Calculated properties

RuCl2(CO)2 adsorbed on Ru(0001) precovered with 4.9 I per nm², 1.02 nm² cell
functional: RPBE//rev-vdW-DF2
remark: the same calculation in rev-vdW-DF2 missed its lab check on clean surfaces
E_form (ref. Ru(s), CH₄(g), H₂O(g), HCl(g), H₂(g)): 4.04 eV

O interstitial defect in a low-density amorphous InGaZnO₄ network (4.75 g cm⁻³), at a site where it rests at charge 0 as a peroxide ion, with O bonded to Zn at 2.01 Å, In at 2.25 Å, and O bonded to Ga at 1.90 Å, In at 2.27 Å, Fermi level at the conduction band minimum, against ½O2
functional: HISS
remark: a learned potential made the glass; not checked against measurements, and a related check on crystals missed; one site in one model
charged-state formation energy (q = 0): 0.63 eV
charged-state formation energy (q = -2): -1.99 eV